Computed values

## sinoite (Si2N2O), fluorine–vacancy defect pair (FO–VSi), charge -2, spin 1/2, about C1 symmetry, nucleus: F with 1 Si at 1.58 Å, part of the defect, 3.0 Å from the atom with the most spin
r²SCAN on HSE06 geometries results
remark: in a test radical the isotropic part was over 25% off the all-electron value
Fermi contact hyperfine constant for ¹⁹F: -8.58 MHz
axial component b of the fluorine-19 hyperfine interaction (A∥ = a_iso + 2b): 3.29 MHz

## bixbyite In2O3, fluorine–magnesium defect pair (FO–MgIn), charge +1, spin 1/2, on the In site with 6 O at a mean 2.18 Å, about C1 symmetry, nucleus: F with 1 Mg at 2.14 Å and 3 In at 2.23 to 2.42 Å, part of the defect, 3.02 Å from the atom with the most spin
DFT-HSE06 results
remark: in a test radical the isotropic part was over 25% off the all-electron value
Fermi contact hyperfine constant for ¹⁹F: -3.84 MHz
axial component b of the fluorine-19 hyperfine interaction (A∥ = a_iso + 2b): 5.31 MHz

## 4H-SiC (space group P63mc), F on C's site, 4H polytype, charge +2, spin 1/2, on the quasi-cubic site of C, about Cs symmetry, nucleus: F with 2 Si at 1.87 to 1.90 Å, part of the defect, 2.5 Å from the atom with the most spin
PBEsol on HSE06 geometries results
remark: this charge is never the stable one; in a test radical the isotropic part was over 25% off the all-electron value
Fermi contact hyperfine constant for ¹⁹F: 1858 MHz
axial component b of the fluorine-19 hyperfine interaction (A∥ = a_iso + 2b): 43.9 MHz

## zircon-type HfSiO4, fluorine replacing oxygen (FO), charge 0, spin 1/2, about Cs symmetry, nucleus: F with 2 Hf at 2.09 to 2.24 Å and 1 O at 2.39 Å, part of the defect, 2.56 Å from the atom with the most spin
DFT-HSE06 results
remark: this charge is never the stable one; in a test radical the isotropic part was over 25% off the all-electron value
Fermi contact hyperfine constant for ¹⁹F: -1.25 MHz
axial component b of the fluorine-19 hyperfine interaction (A∥ = a_iso + 2b): 1.59 MHz

## monoclinic ZrO2 (space group P21/c), fluorine–hydrogen defect pair (F_i–H_i), charge +1, spin 1/2, about C1 symmetry, nucleus: F with 2 O at 2.14 to 2.31 Å and 3 Zr at 2.25 to 2.47 Å, part of the defect, 2.14 Å from the atom with the most spin
DFT-HSE06 results
remark: in a test radical the isotropic part was over 25% off the all-electron value
Fermi contact hyperfine constant for ¹⁹F: 314 MHz
axial component b of the fluorine-19 hyperfine interaction (A∥ = a_iso + 2b): 151 MHz

## wurtzite GaN (space group P63mc), F on N's site next to a vacancy of Ga, charge +1, spin 1, about Cs symmetry, nucleus: F with 3 Ga at 2.08 to 2.11 Å, part of the defect, 3.6 Å from the atom with the most spin
DD-PBE0 on HSE06 geometries results
remark: the ground state is unsure
Fermi contact hyperfine constant for ¹⁹F: -6.57 MHz
axial component b of the fluorine-19 hyperfine interaction (A∥ = a_iso + 2b): 0.95 MHz
Voronoi spin population of the atom: 0.000 electrons

## InGaZnO4 (space group P2/m), F on O's site next to N on O's site, Ga and Zn ordered in rows, charge +1, spin 1/2, on the O site with 2 Ga and 2 Zn at a mean 2.03 Å and the O site with 3 In and 1 Zn at a mean 2.12 Å, about Cs symmetry, nucleus: F with 1 Zn at 2.20 Å and 3 In at 2.29 to 2.30 Å, part of the defect, 2.86 Å from the atom with the most spin
r²SCAN on HSE06 geometries results
remark: in a test radical the isotropic part was over 25% off the all-electron value
Fermi contact hyperfine constant for ¹⁹F: 13.8 MHz
axial component b of the fluorine-19 hyperfine interaction (A∥ = a_iso + 2b): 14.3 MHz

## monoclinic HfO2, aluminum–fluorine defect pair (AlHf–FO), charge +1, spin 1/2, on the O site with 3 Hf at a mean 2.08 Å, about C1 symmetry, nucleus: F with 2 Hf at 2.21 Å and 1 Al at 2.35 Å, part of the defect, 2.63 Å from the atom with the most spin
DFT-HSE06 results
remark: a lower, rearranged state exists; in a test radical the isotropic part was over 25% off the all-electron value
Fermi contact hyperfine constant for ¹⁹F: -0.70 MHz
axial component b of the fluorine-19 hyperfine interaction (A∥ = a_iso + 2b): 10.1 MHz

## beta-Ga2O3, fluorine–vacancy defect pair (FO–VGa), charge 0, spin 1, on the Ga site with 4 O at a mean 1.84 Å and the O site with 3 Ga at a mean 1.91 Å, about C1 symmetry, nucleus: F with 2 Ga at 1.95 to 1.97 Å, part of the defect, 6.33 Å from the atom with the most spin
PBEsol on HSE06 geometries results
remark: in a test radical the isotropic part was over 25% off the all-electron value
Fermi contact hyperfine constant for ¹⁹F: -0.11 MHz
axial component b of the fluorine-19 hyperfine interaction (A∥ = a_iso + 2b): 1.10 MHz

## ordered Hf0.5Zr0.5O2 (space group Pc), fluorine–vacancy defect pair (FO–VO), polar orthorhombic phase, Hf and Zr in alternate (001) planes, charge 0, spin 1/2, on the O site with 2 Hf and 1 Zr at a mean 2.11 Å and the O site with 2 Hf and 2 Zr at a mean 2.19 Å, about C1 symmetry, nucleus: F with 2 Hf at 2.19 to 2.28 Å, 1 Zr at 2.31 Å and 1 O at 2.50 Å, part of the defect, 5.12 Å from the atom with the most spin
DFT-HSE06 results
remark: in a test radical the isotropic part was over 25% off the all-electron value
Fermi contact hyperfine constant for ¹⁹F: 6.16 MHz
axial component b of the fluorine-19 hyperfine interaction (A∥ = a_iso + 2b): 2.40 MHz

## low quartz (SiO2), fluorine–phosphorus defect pair (FO–PSi), charge +1, spin 1/2, about C1 symmetry, nucleus: F with 1 Si at 1.59 Å, part of the defect, 2.87 Å from the atom with the most spin
r²SCAN on HSE06 geometries results
remark: this charge is never the stable one; in a test radical the isotropic part was over 25% off the all-electron value
Fermi contact hyperfine constant for ¹⁹F: 17.0 MHz
axial component b of the fluorine-19 hyperfine interaction (A∥ = a_iso + 2b): 2.56 MHz

## diamond cubic Si, tin–fluorine defect pair (Sn_Si–F_i), charge 0, spin 1/2, about Cs symmetry, nucleus: F with 1 Si at 1.66 Å and 1 Sn at 2.20 Å, part of the defect, 2.2 Å from the atom with the most spin
DFT-HSE06 results
remark: this charge is never the stable one; probably depends on the cell's size; in a test radical the isotropic part was over 25% off the all-electron value
Fermi contact hyperfine constant for ¹⁹F: 230 MHz
axial component b of the fluorine-19 hyperfine interaction (A∥ = a_iso + 2b): 6.40 MHz

## sapphire (Al2O3), fluorine–vacancy defect pair (FO–VAl), charge 0, spin 1, about C1 symmetry, nucleus: F with 3 Al at 1.85 to 2.06 Å, part of the defect, 3.1 Å from the atom with the most spin
r²SCAN on HSE06 geometries results
remark: in a test radical the isotropic part was over 25% off the all-electron value
Fermi contact hyperfine constant for ¹⁹F: -1.37 MHz
axial component b of the fluorine-19 hyperfine interaction (A∥ = a_iso + 2b): 2.78 MHz

## wurtzite ZnO (space group P63mc), copper–fluorine defect pair (CuZn–FO), charge +1, spin 1/2, about Cs symmetry, nucleus: F with 3 Zn at 2.10 to 2.12 Å, part of the defect, 2.48 Å from the atom with the most spin
DFT-HSE06 results
remark: in a test radical the isotropic part was over 25% off the all-electron value
Fermi contact hyperfine constant for ¹⁹F: -14.2 MHz
axial component b of the fluorine-19 hyperfine interaction (A∥ = a_iso + 2b): 2.98 MHz

## zinc blende Si0.5Ge0.5, vacancy–fluorine defect pair (V_Ge–F_i), an ordered alloy, charge -2, spin 1/2, about Cs symmetry, nucleus: F with 1 Si at 1.62 Å, part of the defect, 2.77 Å from the atom with the most spin
DD-PBE0 on HSE06 geometries results
remark: rough, as it's sensitive to the k-mesh
Fermi contact hyperfine constant for ¹⁹F: 0.37 MHz
axial component b of the fluorine-19 hyperfine interaction (A∥ = a_iso + 2b): 10.8 MHz

## cubic Y2O3 (space group Ia-3), fluorine replacing oxygen (FO), charge 0, spin 1/2, about C1 symmetry, nucleus: F with 4 Y at 2.33 to 2.60 Å, part of the defect, 2.6 Å from the atom with the most spin
DD-PBE0 on HSE06 geometries results
remark: this charge is never the stable one
Fermi contact hyperfine constant for ¹⁹F: 73.6 MHz
axial component b of the fluorine-19 hyperfine interaction (A∥ = a_iso + 2b): 5.17 MHz
Voronoi spin population of the atom: 0.008 electrons

## C (space group Fd-3m), substitutional fluorine atom (FC), charge 0, spin 3/2, about C3v symmetry, nucleus: F with 1 C at 1.35 Å, part of the defect, 2.02 Å from the atom with the most spin
DD-PBE0 on HSE06 geometries results
remark: a state with opposed spins is lower; not HSE06's ground state
Fermi contact hyperfine constant for ¹⁹F: 966 MHz
axial component b of the fluorine-19 hyperfine interaction (A∥ = a_iso + 2b): -30.7 MHz
Voronoi spin population of the atom: 0.198 electrons